Simulation summary

Calculations on cleavage through a sheet of Al on Si sites in the (001) plane of MoSi2 [I4/mmm] (C11b structure, 2.44 Al per nm² or 1 per 4 primitive cells of the plane, neutral cell, cut between atomic planes 1.33 Å apart, with Si outermost on both sides, with Al on the relaxed surface after cleaving) with r²SCAN yield a Bader charge of Al of 1.12 e, a shortest Al-Si distance of 2.576 Å and a height of Al above the outermost host atom of 0.03 Å. With r2SCAN on r2SCAN+rVV10 geometries, we obtain for a surface Al atom (bonded to 3 N, and to N of the adsorbate; level with the adsorbate-free surface's top heavy atom; Al-N 1.80 to 1.89 Å, Al-adsorbate N 2.00 Å; one of 3 alike) beside reacted Ta(NMe2)5 (split into C8H24N4Ta (on Al and N) and C2H6N (on Al)) on bare AlN(10-10) surface (θ = 0.59 nm⁻²) (remark: other products may be lower) a Bader charge of Al (ground state) of 2.40 e, a Bader charge of Al (with the core hole, counting its charge) of 2.68 e and a range of the initial-state Al 2p3/2 shifts over the like atoms (highest less lowest) of 0.48 eV. With r²SCAN, we obtain for vacancy-mediated Al diffusion in Si2Zr [No. 63] (Si-site substitution with a V_Si partner, c < a < b setting) a Bader charge of Al (at the transition state) of 0.73 e, a magnetic moment of Al (at the transition state) of 0 μB, a relaxation volume (at the transition state) of 0.6 Å³, a shortest Al-Si distance (at the transition state) of 2.60 Å and a shortest Al-Zr distance (at the transition state) of 2.86 Å. With r2SCAN on r2SCAN+rVV10 geometries, we obtain for an Al atom (bonded to 3 C, and to N of the surface) of intact adsorbed AlMe3 on Si(100)-(2×1), with one NH2 and one H on each dimer, and every NH2 on the same side of the row (coverage 0.85 per nm²) a Bader charge of Al (ground state) of 2.31 e, a Bader charge of Al (with the core hole, counting its charge) of 2.39 e and an adsorbate's gain of Bader electrons with the core hole (which overstates the charge transfer) of 0.18.